Q: What does SCAN+rVV10 give for LiTa2NbO8 in Cm?
A: The LiNb3O8–LiTa3O8 mixing energy (Cm endmembers as reference) is 6.603 meV per atom.